Simulation summary

Calculations on HF adsorbed on α-cristobalite SiO2(101) with 4.9 F per nm² (coverage 0.61 per nm², intact) with HSE06-D3//r2SCAN+rVV10 (remark: not checked against measurements) yield an adsorption energy E_ads (negative = exothermic) of -0.17 eV. Calculations on Si2Cl6 adsorbed on Si(111), with one CH3 on each top Si atom (coverage 0.87 per nm², intact) with rev-vdW-DF2//r2SCAN+rVV10 (remark: not checked against measurements) yield an adsorption energy E_ads (negative = exothermic) of -0.36 eV. With RPA+rSE@PBEsol//r2SCAN+rVV10, we obtain for AlMe2Cl adsorbed on bare α-Al2O3(0001) (coverage 0.73 per nm², intact) (remark: not checked against measurements; counts from the monomer, though the vapour can be largely dimers) an adsorption energy E_ads (negative = exothermic) of -4.14 eV. Calculations on MeOH adsorbed on hydroxylated monoclinic HfO2(001), with 7.6 bridging OH per nm² (molecular adsorbate, areal density 0.95 nm⁻²) with ωB97M-V//r2SCAN+rVV10 (remark: not checked against measurements) yield an adsorption energy E_ads (negative = exothermic) of -1.14 eV.